Computed values

amorphous indium gallium zinc oxide with an atomic ratio of In:Ga:Zn = 5:1:6, O atom (bonded to 1 In and 3 Zn; 3.04 Å from the defect) at an O vacancy (charge 0; the missing O was bonded to 2 In and 2 Zn; nearest metals In at 1.6 Å, In at 1.9 Å, Zn at 2.3 Å, Zn at 2.7 Å and Zn at 2.9 Å) by r²SCAN (remark: not checked against measurements; a learned potential made the glass; with the core hole its sign may differ) => initial-state oxygen 1s core-electron binding energy minus its mean value in the film without defects -0.11 eV, initial-state contribution to the O 1s binding energy shift, referenced to the same atom with no defect present 0.14 eV
In-Ga-O in the amorphous phase (In:Ga at. ratio 2:1), O atom (bonded to 3 In; 2.90 Å from the defect) at an O vacancy holding one H (charge +1; as H on metal; the missing O was bonded to 2 In and 1 Ga; nearest metals Ga at 1.9 Å, In at 2.3 Å, In at 2.6 Å, In at 3.2 Å and In at 3.4 Å) by r²SCAN (remark: not checked against measurements; a learned potential made the glass; without the cell's charged background, about 0.2 eV higher per unit of positive charge; with the core hole its sign may differ) => initial-state oxygen 1s core-electron binding energy minus its mean value in the film without defects -0.18 eV, initial-state contribution to the O 1s binding energy shift, referenced to the same atom with no defect present 0.12 eV
amorphous Ga-Zn oxide (Ga:Zn = 5:1), O atom (bonded to 3 Ga; 3.10 Å from the defect) at interstitial H (charge -1; as a hydroxyl; nearest metals Ga at 2.5 Å, Zn at 2.5 Å, Ga at 2.6 Å, Ga at 2.7 Å and Ga at 2.9 Å) by r²SCAN (remark: not checked against measurements; a learned potential made the glass; metals trap two of the electrons; without the cell's charged background, about 0.2 eV higher per unit of positive charge; with the core hole its sign may differ) => initial-state oxygen 1s core-electron binding energy minus its mean value in the film without defects 0.50 eV, initial-state contribution to the O 1s binding energy shift, referenced to the same atom with no defect present 0.13 eV
non-crystalline InGaZnO₄ formed by cooling at 270 kelvin per picosecond, O atom (bonded to 1 In, 1 Ga and 1 Zn; 3.41 Å from the defect) at interstitial H (charge +1; as a hydroxyl; nearest metals Zn at 2.6 Å, In at 2.6 Å, In at 2.7 Å, Zn at 2.9 Å and Ga at 3.2 Å) by r²SCAN (remark: not checked against measurements; a learned potential made the glass; includes a lasting rearrangement of the glass; without the cell's charged background, about 0.2 eV higher per unit of positive charge; with the core hole its sign may differ) => initial-state oxygen 1s core-electron binding energy minus its mean value in the film without defects -0.11 eV, initial-state contribution to the O 1s binding energy shift, referenced to the same atom with no defect present 0.17 eV
amorphous In-Ga-Zn oxide (In:Ga:Zn = 3:1:2), O atom (bonded to 4 In; 2.23 Å from the defect) at interstitial H (charge -1; as a hydroxyl; nearest metals Ga at 2.3 Å, In at 2.6 Å, In at 2.8 Å, In at 2.8 Å and Ga at 3.0 Å) by r²SCAN (remark: not checked against measurements; a learned potential made the glass; it may ionize in a larger cell; metals trap two of the electrons, and in HSE06 such forms are almost never as stable as charge +1; without the cell's charged background, about 0.2 eV higher per unit of positive charge; with the core hole its sign may differ) => initial-state oxygen 1s core-electron binding energy minus its mean value in the film without defects -0.11 eV, initial-state contribution to the O 1s binding energy shift, referenced to the same atom with no defect present 0.05 eV
In-Zn-O in the amorphous phase (In:Zn at. ratio 1:1), O atom (bonded to 2 In and 2 Zn; 3.86 Å from the defect) at an O vacancy holding two H (charge 0; as two H on metals; the missing O was bonded to 3 In and 1 Zn; nearest metals Zn at 1.9 Å, In at 2.1 Å, In at 2.2 Å, In at 2.8 Å and In at 3.0 Å) by r²SCAN (remark: not checked against measurements; a learned potential made the glass; with the core hole its sign may differ) => initial-state oxygen 1s core-electron binding energy minus its mean value in the film without defects -0.42 eV, initial-state contribution to the O 1s binding energy shift, referenced to the same atom with no defect present -0.03 eV
amorphous indium gallium zinc oxide with an atomic ratio of In:Ga:Zn = 2:3:1, O atom (bonded to 2 In and 1 Ga; 3.60 Å from the defect) at an O vacancy holding two H (charge 0; as two H on metals; the missing O was bonded to 2 In and 1 Ga; nearest metals Ga at 1.8 Å, In at 2.1 Å, In at 2.5 Å, Ga at 3.0 Å and Zn at 3.0 Å) by r²SCAN (remark: not checked against measurements; a learned potential made the glass; with the core hole its sign may differ) => initial-state oxygen 1s core-electron binding energy minus its mean value in the film without defects 0.06 eV, initial-state contribution to the O 1s binding energy shift, referenced to the same atom with no defect present 0.25 eV
In-Ga-O in the amorphous phase (In:Ga at. ratio 3:1), O atom (bonded to 2 In and 1 Ga; to 3 In and 1 Ga without the defect; 2.52 Å from the defect) at an O vacancy with one H 3.7 Å away (charge -1; as H on metal; the missing O was bonded to 2 In and 1 Ga; the metals nearest to the vacant site are In at 2.0 Å, In at 2.0 Å, In at 3.4 Å, In at 3.4 Å and In at 3.5 Å) by r²SCAN (remark: not checked against measurements; a learned potential made the glass; metals trap two of the electrons, and in HSE06 such forms are almost never as stable as charge +1; without the cell's charged background, about 0.2 eV higher per unit of positive charge; with the core hole its sign may differ) => initial-state oxygen 1s core-electron binding energy minus its mean value in the film without defects -0.24 eV, initial-state contribution to the O 1s binding energy shift, referenced to the same atom with no defect present -0.36 eV
amorphous In-Ga oxide (In:Ga = 1:2), O atom (bonded to 3 In and 1 Ga; 3.69 Å from the defect) at interstitial H (charge -1; as H on metal; nearest metals In at 1.7 Å, In at 2.3 Å, Ga at 3.0 Å, In at 3.1 Å and Ga at 3.1 Å) by r²SCAN (remark: not checked against measurements; a learned potential made the glass; usually not the lowest form at this charge; without the cell's charged background, about 0.2 eV higher per unit of positive charge; with the core hole its sign may differ) => initial-state oxygen 1s core-electron binding energy minus its mean value in the film without defects 0.43 eV, initial-state contribution to the O 1s binding energy shift, referenced to the same atom with no defect present -0.21 eV
In-Ga-O in the amorphous phase (In:Ga at. ratio 1:5), O atom (bonded to 2 In and 2 Ga; 2.98 Å from the defect) at an O vacancy holding two H (charge +2; as one H on metal and a hydroxyl; the missing O was bonded to 1 In and 2 Ga; nearest metals Ga at 1.8 Å, Ga at 1.9 Å, In at 2.3 Å, Ga at 3.1 Å and Ga at 3.3 Å) by r²SCAN (remark: not checked against measurements; a learned potential made the glass; without the cell's charged background, about 0.2 eV higher per unit of positive charge; with the core hole its sign may differ) => initial-state oxygen 1s core-electron binding energy minus its mean value in the film without defects 0.57 eV, initial-state contribution to the O 1s binding energy shift, referenced to the same atom with no defect present -0.07 eV
amorphous In-Ga oxide (In:Ga = 1:1), O atom (bonded to 3 Ga; 2.63 Å from the defect) at an O vacancy with one H 2.4 Å away (charge -1; as H on metal; the missing O was bonded to 1 In and 2 Ga; the metals nearest to the vacant site are Ga at 1.3 Å, In at 1.9 Å, Ga at 2.2 Å, Ga at 3.6 Å and In at 3.6 Å) by r²SCAN (remark: not checked against measurements; a learned potential made the glass; metals trap two of the electrons, and in HSE06 such forms are almost never as stable as charge +1; without the cell's charged background, about 0.2 eV higher per unit of positive charge; with the core hole its sign may differ) => initial-state oxygen 1s core-electron binding energy minus its mean value in the film without defects 0.38 eV, initial-state contribution to the O 1s binding energy shift, referenced to the same atom with no defect present 0.42 eV
amorphous Ga-Zn oxide (Ga:Zn = 1:1), O atom (bonded to 2 Ga and 1 Zn; 2.78 Å from the defect) at an O vacancy (charge 0; the missing O was bonded to 2 Ga and 1 Zn; nearest metals Ga at 1.2 Å, Ga at 1.7 Å, Zn at 2.7 Å, Ga at 3.1 Å and Zn at 3.3 Å) by r²SCAN (remark: not checked against measurements; a learned potential made the glass; with the core hole its sign may differ) => initial-state oxygen 1s core-electron binding energy minus its mean value in the film without defects -0.20 eV, initial-state contribution to the O 1s binding energy shift, referenced to the same atom with no defect present 0.04 eV
amorphous In-Ga-Zn oxide (In:Ga:Zn = 1:3:6), O atom (bonded to 1 In, 1 Ga and 1 Zn; 3.28 Å from the defect) at an O vacancy holding one H (charge -1; as H on metal; the missing O was bonded to 1 In, 1 Ga and 2 Zn; nearest metals Zn at 1.9 Å, Zn at 2.0 Å, Ga at 2.0 Å, In at 2.2 Å and Zn at 2.8 Å) by r²SCAN (remark: not checked against measurements; a learned potential made the glass; it may ionize in a larger cell; metals trap two of the electrons, and in HSE06 such forms are almost never as stable as charge +1; without the cell's charged background, about 0.2 eV higher per unit of positive charge; with the core hole its sign may differ) => initial-state oxygen 1s core-electron binding energy minus its mean value in the film without defects -0.03 eV, initial-state contribution to the O 1s binding energy shift, referenced to the same atom with no defect present 0.01 eV
Ga-Zn-O in the amorphous phase (Ga:Zn at. ratio 1:2), O atom (bonded to 1 Ga and 3 Zn; 3.39 Å from the defect) at interstitial H (charge -1; as a hydroxyl; nearest metals Zn at 2.4 Å, Zn at 2.5 Å, Zn at 2.6 Å, Zn at 2.6 Å and Ga at 3.2 Å) by r²SCAN (remark: not checked against measurements; a learned potential made the glass; metals trap two of the electrons, and in HSE06 such forms are almost never as stable as charge +1; includes a lasting rearrangement of the glass; without the cell's charged background, about 0.2 eV higher per unit of positive charge; with the core hole its sign may differ) => initial-state oxygen 1s core-electron binding energy minus its mean value in the film without defects 0.20 eV, initial-state contribution to the O 1s binding energy shift, referenced to the same atom with no defect present -0.10 eV
In-Zn-O in the amorphous phase (In:Zn at. ratio 1:2), O atom (bonded to 1 In and 3 Zn; 3.26 Å from the defect) at interstitial H (charge -1; as H on metal; nearest metals Zn at 1.6 Å, In at 1.8 Å, Zn at 2.4 Å, Zn at 2.9 Å and Zn at 3.1 Å) by r²SCAN (remark: not checked against measurements; a learned potential made the glass; usually not the lowest form at this charge; without the cell's charged background, about 0.2 eV higher per unit of positive charge; with the core hole its sign may differ) => initial-state oxygen 1s core-electron binding energy minus its mean value in the film without defects 0.25 eV, initial-state contribution to the O 1s binding energy shift, referenced to the same atom with no defect present -0.05 eV
amorphous indium gallium zinc oxide with an atomic ratio of In:Ga:Zn = 4:2:3, O atom (bonded to 2 In, 1 Ga and 1 Zn; to 2 In and 1 Ga without the defect; 3.13 Å from the defect) at an O vacancy holding two H (charge 0; as two H on metals; the missing O was bonded to 1 In, 1 Ga and 2 Zn; nearest metals Ga at 1.6 Å, Zn at 1.9 Å, In at 2.5 Å, Zn at 2.7 Å and Zn at 3.4 Å) by r²SCAN (remark: not checked against measurements; a learned potential made the glass; with the core hole its sign may differ) => initial-state oxygen 1s core-electron binding energy minus its mean value in the film without defects 0.07 eV, initial-state contribution to the O 1s binding energy shift, referenced to the same atom with no defect present 0.27 eV